First-principles data

WMoSSe3 [P3m1, #156], +1.5% uniaxial strain along [0001] by GLLB-SC => electron band mass 0.72 mₑ
PbSi5N8 [Pm] by RPBE => electron band mass 0.59 mₑ